{"formula": "Cd4MnTe5", "sg": "I-4", "xc": "DFT (r2SCAN)", "B_0 [GPa]": 40}
{"formula": "YVB4", "sg": "Pbam", "xc": "r2SCAN+rVV10", "volume per atom [Å³ per atom]": 9.9}
{"formula": "BaZn2O3", "sg": "Cmc2_1", "xc": "DFT (r2SCAN)", "calculated smallest valence-to-conduction band separation at the same k-point [eV]": 2.39}
{"formula": "Al5Sb3Te3", "sg": "Cm", "case": "(010) surface", "xc": "r2SCAN+rVV10", "surface energy σ [J/m2]": 0.65}
{"formula": "(211)-oriented GaBP2 surface", "sg": "I-42d", "xc": "DFT (r2SCAN)", "surface energy σ [J/m2]": 1.38}
{"formula": "RaBa(O2)2", "sg": "Cmmm", "xc": "r2SCAN+rVV10", "magnetic moment [μB/atom]": 0.00}
{"formula": "Mg3Al14O24", "sg": "Cm", "xc": "hybrid DFT (HSE06)", "calculated energy gap [eV]": 6.48}
{"formula": "CoNi7Ge8", "sg": "P-1", "xc": "DFT (r2SCAN)", "formation energy from the elements [eV atom⁻¹]": -0.24}
{"formula": "tetradymite (Bi2Te2S)", "sg": "R-3m", "experiment": "density = 7.3 g/cm³ (tetradymite, natural mineral)", "xc": "optB86b-vdW", "ρ_calc [g cm⁻³]": 7.39, "formation energy ΔE_cp relative to the most competing phases [meV atom⁻¹]": -14}
{"formula": "CuNbO3", "sg": "C2/m", "case": "(111) surface", "xc": "r2SCAN+rVV10", "remark": "perhaps lowered by a distortion", "surface energy σ [J/m2]": 0.78}
{"formula": "Fe3Zn", "sg": "Fm-3m", "xc": "DFT (r2SCAN)", "ρ_calc [g cm⁻³]": 7.96, "formation energy ΔE_cp relative to the most competing phases [meV atom⁻¹]": 55, "cohesion energy [eV atom⁻¹]": 3.82, "DOS(E_F) [per eV per atom]": 0.37}
{"formula": "OsZn8Ge7As12P4", "sg": "P1", "xc": "DFT (r2SCAN)", "elastic shear modulus [GPa]": 45, "elastic modulus [GPa]": 113}
{"formula": "VAu7", "sg": "Fm-3m", "xc": "r2SCAN+rVV10", "magnetic moment [μB/atom]": 0.43}
{"formula": "KGeIO6", "sg": "P312", "xc": "DFT (r2SCAN)", "formation energy from the elements [eV atom⁻¹]": -1.18}
{"formula": "Cs8Mg3Hg(SeO4)8·24H2O", "sg": "P-1", "xc": "hybrid DFT (HSE06)", "bandgap calculated with spin–orbit coupling (SOC) [eV]": 5.45}
{"formula": "AuCd8In15Ge8As32", "sg": "I-4", "xc": "r2SCAN+rVV10", "ρ_calc [g cm⁻³]": 5.70, "formation energy ΔE_cp relative to the most competing phases [meV atom⁻¹]": 30, "cohesion energy [eV atom⁻¹]": 3.09, "DOS(E_F) [per eV per atom]": 0.23}
{"formula": "cubic spinel ZnAl2S4", "case": "neutral sulfur vacancy (VS)", "xc": "DFT (r2SCAN)", "change in net spin moment caused by a single vacancy [μB]": 0.00}
{"formula": "Lu7GaW8O32", "sg": "C2", "xc": "r2SCAN+U", "remark": "the magnetic order is undecided", "largest site-resolved magnetic moment [μB]": 0.41, "volume magnetization μ_0M [T]": 0.08, "FM stabilisation energy against the most favourable competing order [meV per magnetic atom]": -5}
{"formula": "Cd(OCN)2", "sg": "P-3m1", "xc": "r2SCAN+rVV10", "formation energy from the elements [eV atom⁻¹]": -0.58}
{"formula": "SrCa3Ti4O12", "sg": "Pm", "case": "fluorine interstitial (F_i)", "xc": "the study of a defect (r2SCAN, against HSE06's band edges)", "energy of formation of the defect with the Fermi energy at the gap centre, in the growth limit that favours it [eV]": 2.62, "F_i formation energy (E_F at midgap, elemental F reference) [eV]": -0.70}
{"formula": "Be2Si2As3P", "sg": "C2", "xc": "DFT (r2SCAN)", "volume per atom [Å³ per atom]": 18.3}
{"formula": "Sc3PN", "sg": "Cmcm", "xc": "DFT (r2SCAN)", "remark": "the magnetic order is undecided", "largest site-resolved magnetic moment [μB]": 0.06, "volume magnetization μ_0M [T]": 0.06, "magnitude of the spin polarization at the Fermi level [%]": 12, "FM stabilisation energy against the most favourable competing order [meV per magnetic atom]": 1}
{"formula": "pyrochlore Pb2Ta2O7", "xc": "r2SCAN+rVV10", "ρ_calc [g cm⁻³]": 9.64, "formation energy ΔE_cp relative to the most competing phases [meV atom⁻¹]": 63, "cohesion energy [eV atom⁻¹]": 6.36}
{"formula": "RbNa2NbO4", "sg": "I-42m", "xc": "DFT (r2SCAN)", "elastic shear modulus [GPa]": 20, "elastic modulus [GPa]": 51}
{"formula": "NbNiAs", "sg": "Pnma", "case": "(112) surface, no spin", "xc": "DFT (r2SCAN)", "work function [eV]": 4.50}
{"formula": "ordered Cd0.5Zn0.5Se", "sg": "I-42d", "xc": "DFT (r2SCAN)", "magnetic moment [μB/atom]": 0.00}
{"formula": "(001)-oriented SbTe5 surface", "sg": "P2/m", "xc": "r2SCAN+rVV10", "work function [eV]": 4.76}
{"formula": "Sr2CaAlO4F", "sg": "Fmmm", "xc": "DFT (r2SCAN)", "ρ_calc [g cm⁻³]": 4.48, "formation energy ΔE_cp relative to the most competing phases [meV atom⁻¹]": 15, "cohesion energy [eV atom⁻¹]": 5.76}
{"formula": "BaTi4O9", "sg": "Pmmn", "xc": "r2SCAN+U", "B_0 [GPa]": 154}
{"formula": "CuGaOS", "sg": "P2_1/c", "xc": "DFT (r2SCAN)", "volume per atom [Å³ per atom]": 16.8}
{"formula": "Mo3B2", "sg": "P4/mbm", "experiment": "density = 9.07 g/cm³ (tetragonal, theoretical density from lattice)", "xc": "DFT (r2SCAN)", "ρ_calc [g cm⁻³]": 9.04, "formation energy ΔE_cp relative to the most competing phases [meV atom⁻¹]": 19, "cohesion energy [eV atom⁻¹]": 6.24, "DOS(E_F) [per eV per atom]": 0.47}
{"formula": "(001)-oriented HfTaRe surface", "sg": "P4/nmm", "xc": "DFT (r2SCAN)", "surface energy σ [J/m2]": 1.54}